{"formula": "Ir at an W site in a-W2C", "case": "mean over sites", "xc": "PBEsol on r²SCAN geometries", "remark": "not checked against measurements; a learned potential made the glass", "ΔE_sub, reference: bulk Ir, bulk W [eV]": 0.37}
{"formula": "atomic F adsorbed on diamond(111), with one H on each top C atom", "case": "coverage 1.14 per nm²", "xc": "RPBE-D3//r²SCAN+rVV10", "remark": "not checked against measurements; the gap nearly closes, so it's sensitive to the cell and method; at best metastable, as a reacted form is lower in r2SCAN+rVV10", "ΔE_ads (negative means binding) [eV]": -1.82, "adsorption energy E_ads, with ½ E(F2) as the adsorbate reference [eV]": -0.84}
{"formula": "CaF2-type NiSi2", "case": "palladium substituting for nickel (Pd_Ni)", "xc": "r2SCAN", "remark": "not checked against measurements", "Ω_rel [Å³]": 9.1, "rate of change of formation energy with (001) in-plane biaxial tensile strain [meV/%]": -57, "formation energy change per unit tensile strain under [100] uniaxial stress [meV/%]": -17}
{"formula": "gas-phase dissociative electron attachment e⁻ + MnCp(NH2) → MnCp⁻ + NH2", "xc": "PBE0-D3(BJ)//ωB97X-D3(BJ)", "remark": "not checked against measurements", "thermochemical threshold Eth(0 K) [eV]": 2.65}
{"formula": "clean (0001) surface of ruthenium", "case": "reaction BuPO3H2 → C4H10O3P* + H* (by C-H scission; BuPO3H2 = butylphosphonic acid), 1.01 nm² cell, gas at 10 Pa", "xc": "transition-state theory on rev-vdW-DF2//r²SCAN+rVV10", "remark": "this method missed its lab check on sticking probabilities; assumes that the H is carried off; crowded by its periodic images; with estimated vibrations", "common logarithm of the net per-site reaction rate in s⁻¹ at 150 °C, competition from other reactions ignored": 4.3, "common logarithm of the net per-site reaction rate in s⁻¹ at 250 °C, competition from other reactions ignored": 4.3, "common logarithm of the net per-site reaction rate in s⁻¹ at 350 °C, competition from other reactions ignored": 4.2, "common logarithm of the net per-site reaction rate in s⁻¹ at 450 °C, competition from other reactions ignored": 3.9}
{"formula": "reaction Al(Me-amd)* → Al* + Me-amd* on Ni(111)", "case": "Me-amd: N,N'-dimethylacetamidinate", "xc": "harmonic transition-state theory on optB88-vdW//rev-vdW-DF2", "remark": "the same calculation in rev-vdW-DF2 missed its lab check on barriers; DFT didn't follow the whole path", "log10 kf(200 °C) in s⁻¹": 0.0, "log10 kf(300 °C) in s⁻¹": 1.9, "log10 kf(400 °C) in s⁻¹": 3.1, "log10 kb (s⁻¹ per site, unit coverages) at 300 °C": 11.3}
{"formula": "Cu2O(100) slab with 5.6 bridge-bonded OH per nm² (native Cu oxide model)", "case": "MoO2Br2 adsorbed, 1.43 nm² cell", "xc": "HSE06-D3(BJ)//r²SCAN+rVV10", "remark": "not checked against measurements; an electron probably moves on adsorption", "molecular E_ads, negative for exothermic adsorption [eV]": -1.38}
{"formula": "glassy Ga2O3", "case": "O atom (bonded to 3 Ga; 3.18 Å from the defect) at an O vacancy (charge 0; the missing O was bonded to 3 Ga; nearest metals Ga at 1.5 Å, Ga at 1.7 Å, Ga at 2.0 Å, Ga at 2.8 Å and Ga at 3.1 Å)", "xc": "LAK on r²SCAN geometries", "remark": "such values missed their lab check; a learned potential made the glass", "¹⁷O C_Q [MHz]": 4.58}
{"formula": "the gas-phase ion-pair formation e⁻ + Zn(OSiH3) → Zn⁺ + SiH3O⁻ + e⁻", "xc": "PBE0-D3(BJ)//ωB97X-D3(BJ)", "remark": "not checked against measurements", "thermochemical threshold Eth(0 K) [eV]": 8.24}
{"formula": "gaseous TiF4(OMe2)", "case": "name: (dimethyl ether)tetrafluorotitanium", "xc": "ωB97M-V//ωB97X-D3(BJ)", "titanium 3d content of the orbital containing the added electron in the relaxed negative ion [%]": 75, "fluorine 2p content of the orbital containing the added electron in the relaxed negative ion [%]": 14, "weight of the relaxed anion's excess-electron orbital outside the span of the occupied free-atom shells [%]": 11, "root-mean-square radius of the excess electron's orbital at the optimized anion geometry [angstrom]": 1.1}
{"formula": "amorphous InGaZnO4 surface bearing 6.9 OH groups per nm²", "case": "reaction O-H* + O-Mg(C5H5)* → (O)2Mg* + CpH (later ligand exchange; following O-H* + MgCp2 → O-Mg(C5H5)* + CpH; the grafted Mg is bonded to one O and one OH of the surface), 1.16 nm² cell", "xc": "RPBE//r²SCAN+rVV10", "remark": "not checked against measurements; one patch of a glass that a learned potential made", "reaction energy to separated products at the most favorable site found [eV]": 0.02}
{"formula": "fcc Cu(100) with one surface Cu vacancy per cell", "case": "102 Å² surface cell", "xc": "r²SCAN + Boltzmann transport", "remark": "this method missed its lab check", "surface diffuseness 1 − p (0 = fully specular)": 0.173, "Δρ·d per surface, thick-film limit [μΩ cm nm]": 1.97, "diffuse-scattering cross-section of a single defect [Å²]": 17.0, "Δ(ρd) at 1 defect/nm², relative to the clean surface [μΩ cm nm]": 1.94}
{"formula": "B20 CoSi", "case": "phosphorus substituting for cobalt (P_Co)", "xc": "RPBE", "remark": "not checked against measurements", "Ω_rel [Å³]": 8.1, "lowest (most negative or least positive) strain derivative of the formation energy among defect orientations, (001) biaxial tension [meV/%]": -196, "(dE_f/dε_∥)_max over orientations, (001) biaxial strain, tension positive [meV/%]": -74, "strain derivative of the defect formation energy for uniaxial stress along [100] (tensile strain positive), minimum over defect orientations [meV/%]": -83, "rate of change of the formation energy with uniaxial-stress tensile strain along [100], highest value over orientations [meV/%]": 5}
{"formula": "the reaction RhCl(PF3)2* + Si* → Rh(PF3)2* + SiCl* on Rh(111) precovered with 10.2 Si per nm²", "case": "1.57 nm² cell", "xc": "harmonic transition-state theory on rev-vdW-DF2", "remark": "this method missed its lab check on clean surfaces' barriers; an adsorbed state may be short-lived; it may split as it lands; the surface itself rearranges; the barrier may be too low, as DFT didn't follow the whole path; may be too fast, as any rise to the separated fragments isn't counted", "200 °C forward rate constant per site at unit coverages, log10(k/s⁻¹)": 8.0, "300 °C forward rate constant per site at unit coverages, log10(k/s⁻¹)": 8.8, "400 °C forward rate constant per site at unit coverages, log10(k/s⁻¹)": 9.4}
{"formula": "amorphous In-Ga oxide (In:Ga = 2:1)", "case": "In atom (with a share of the trapped electrons; neighbours O at 2.07, 2.13, 2.17 and 2.34 Å; nearest metal Ga at 2.88 Å; 1.51 Å from the defect) at an O vacancy (charge 0; the missing O was bonded to 2 In and 1 Ga; nearest metals In at 1.5 Å, In at 1.8 Å, Ga at 1.9 Å, Ga at 3.5 Å and In at 3.6 Å)", "xc": "LAK ΔSCF on r²SCAN geometries", "remark": "not checked against measurements; a learned potential made the glass", "ΔBE(In 3d) relative to the In mean in the defect-free film [eV]": -0.72}
{"formula": "one Au atom on a free-standing 1H-MoSe2 sheet missing one complete MoSe_6 trigonal prism", "case": "where it lands, in a periodic sheet of 74 atoms", "xc": "r²SCAN+rVV10", "remark": "the spin state depends on the k-mesh", "absolute HOMO level on the vacuum scale, atom side [eV]": -5.44, "ε_LUMO relative to E_vac on the atom's side [eV]": -5.17}
{"formula": "N2O adsorbed on clean Ge(100)-(2×2), primitive cell, buckled dimers", "case": "coverage 0.78 per nm², reacted: split into N2 (unbound) and O (on Ge), 1 N-O bond opened", "xc": "rev-vdW-DF2//r²SCAN+rVV10", "remark": "the same calculation in r2SCAN+rVV10 missed its lab check; other products may be lower", "reactive adsorption energy from the gas (negative if exothermic) [eV]": -2.88}
{"formula": "amorphous In-Ga-Zn oxide (In:Ga:Zn = 5:1:6)", "case": "In atom (bonded to 6 O; 3.84 Å from the defect) at an O vacancy (charge 0; the missing O was bonded to 1 In, 1 Ga and 1 Zn; nearest metals Zn at 1.5 Å, Ga at 1.7 Å, In at 2.7 Å, Zn at 3.2 Å and Zn at 3.4 Å)", "xc": "HSE06 on r²SCAN geometries", "remark": "such values missed their lab check, which had only other elements; a learned potential made the glass; it may ionize in a larger cell", "C_Q(¹¹⁵In) [MHz]": 113}
{"formula": "vacuum-separated HfO2 (100) slab containing 8 cation planes and constructed from the tetragonal structure (space group P42/nmc)", "case": "indexed on a 3.6 × 3.6 × 5.2 Å cell, with 1 H2O taken up on each face per 37 Å² cell", "xc": "r²SCAN+rVV10", "remark": "not checked against measurements; it may have no barrier to the lower form; sensitive to the arrangement of H; only metastable", "out-of-plane distance between metal-ion layers 7 and 8, numbered from the termination with the higher vacuum level [angstrom]": 1.447}
{"formula": "O vacancy holding one H in amorphous In-Ga oxide (In:Ga = 3:1)", "case": "mean over 3 sites with 1 In + 2 Ga around the site, Fermi level at the conduction band minimum, against ½O2 and ½H2", "xc": "HSE06", "remark": "a learned potential made the glass; not checked against measurements", "defect formation energy E^f[X^q] for q = +1 [eV]": 3.02}
{"formula": "second intermediate in the aqueous cleavage of the Si-O bond of SiF3-OB(OH)2 (a cluster model of borosilicate glass) by HF with H3O⁺", "case": "3 further explicit waters, etchant at 1 mol/L, its parts already together, associative path; at this point: adduct", "xc": "ωB97M-V/SMD//B3LYP-D4", "Wiberg bond index (WBI) for the Si-O bond to the departing group": 0.34, "IAO partial charge of the central Si [e]": 2.02, "IAO charge q(O) of the leaving atom [e]": -0.69}
{"formula": "CpH adsorbed on hydroxylated α-Al2O3(0001), with 15.3 bridging OH per nm²", "case": "coverage 0.73 per nm², intact", "xc": "r²SCAN+rVV10", "E_def,surf [eV]": 0.02, "adsorbate distortion energy [eV]": 0.00, "interaction energy between the deformed adsorbate and the deformed surface [eV]": -0.56, "E_ads,nl (nonlocal dispersion part of the adsorption energy) [eV]": -0.29}
{"formula": "Al(CH3)3* on Al/Ni-terminated NiAl(110) precovered with 8.5 CO/nm²", "case": "0.94 nm² cell", "xc": "rev-vdW-DF2", "remark": "this method missed its lab check on clean surfaces; it may split as it lands; it binds differently on the clean surface", "change in adsorption energy relative to the clean surface (positive = weaker binding) [eV]": 0.52}
{"formula": "the gas-phase reaction Ru(CO)5 → Ru(CO)4 + CO", "xc": "a collision-limit estimate on PBE0-D3(BJ)", "remark": "not checked against measurements", "upper limit of log10 k∞ (k∞ in s⁻¹) at 200 °C": 2.6, "upper limit of log10 k∞ (k∞ in s⁻¹) at 300 °C": 5.4, "upper limit of log10 k∞ (k∞ in s⁻¹) at 400 °C": 7.3}
{"formula": "ZnS (wurtzite), Mg content 8.33% of cation sites", "case": "stress-free, one quasi-random Zn44Mg4S48 cell, single domain", "xc": "r2SCAN", "remark": "not checked against measurements", "e33 [C/m2]": 0.21, "e31 [C/m2]": -0.16, "e15 [C/m2]": -0.12, "e31,f piezoelectric coefficient of a substrate-clamped film [C/m2]": -0.22}
{"formula": "α-quartz SiO2", "sg": "P3_221", "case": "boron–hydrogen defect pair (B_Si–H_i), charge 0, C1 symmetry, local vibrational mode: the 6th highest of 7, in a phonon gap", "xc": "r2SCAN", "remark": "its lab check passed, but had no case like this", "harmonic vibrational frequency [cm-1]": 922, "harmonic LVM frequency for ¹⁰B instead of ¹¹B at the defect B site [cm-1]": 925}
{"formula": "Si-N acid hydrolysis of Si(OSiH3)2(NH2)-NHSiH3 (SiON cluster model) by H3O⁺(aq)", "case": "3 further explicit waters, etchant at 1 mol/L, associative path", "xc": "ωB97M-V/SMD//B3LYP-D4", "remark": "this method missed its lab check; ωB97M-V's Si-N barriers are far below those from measured etch rates", "ΔG‡ component at 25 °C from the electronic energy in vacuum [kJ mol⁻¹]": -100.6, "continuum solvation contribution to the Gibbs energy of activation at 25 °C [kJ mol⁻¹]": 38.8, "zero-point energy contribution to the Gibbs free energy of activation at 25 °C [kJ mol⁻¹]": 22.8, "thermal enthalpy contribution to ΔG‡ at 25 °C [kJ mol⁻¹]": -5.1, "activation entropy term −TΔS‡ at 25 °C [kJ mol⁻¹]": 67.8}
{"formula": "β-ZnPd", "sg": "P4/mmm", "case": "(001) top surface, current in that plane and perpendicular to [100], single crystal with fully diffuse surfaces", "xc": "r²SCAN + a Boltzmann size-effect model", "remark": "not checked against measurements; its bulk resistivity comes from a calculation that missed its lab check", "ρ(295 K) of a square wire, w = h = 5 nm [uOhm cm]": 46.9, "ρ(295 K) of a square wire, w = h = 10 nm [uOhm cm]": 26.1, "ρ(295 K) of a square wire, w = h = 20 nm [uOhm cm]": 15.4}
{"formula": "gas-phase reaction CH3N(CH3)CHO → CH3N(CH2)CHO + H", "xc": "r²SCAN+rVV10//PBE0-D3(BJ)", "remark": "not checked against measurements", "ΔrH(298 K) [kJ mol⁻¹]": 368.6}
{"formula": "gas-phase dissociation Hf(MeCp)2(OMe)⁻ → Hf(MeCp)(OMe) + MeCp⁻", "xc": "ωB97M-V//ωB97X-D3(BJ)", "remark": "not checked against measurements; spin-contaminated; more diffuse functions might bind the anion more", "dissociation energy at 0 K [eV]": 2.73}
{"formula": "amorphous Ga-Zn oxide (Ga:Zn = 1:2)", "case": "O atom (bonded to 4 Zn; 3.61 Å from the defect) at interstitial H (charge -1; as H on metal; nearest metals Ga at 1.5 Å, Zn at 2.2 Å, Zn at 2.3 Å, Zn at 2.9 Å and Zn at 3.4 Å)", "xc": "HSE06 on r²SCAN geometries", "remark": "such values missed their lab check; a learned potential made the glass; usually not the lowest form at this charge", "¹⁷O C_Q [MHz]": -2.17}
{"formula": "wurtzite Zn0.67Mg0.33O with Y on 8.33% of the cation sites and compensating vacancies on 4.17% of the cation sites", "case": "stress-free, one quasi-random Zn26Mg16Y4O48 cell", "xc": "r²SCAN+rVV10", "average Born effective charge of Zn perpendicular to the c axis [e]": 2.01, "mean Z*∥(Zn), parallel to c [e]": 2.04, "average Born effective charge of Mg perpendicular to the c axis [e]": 1.89, "mean Z*∥(Mg), parallel to c [e]": 1.98, "average Born effective charge of Y perpendicular to the c axis [e]": 3.43, "mean Z*∥(Y), parallel to c [e]": 3.69}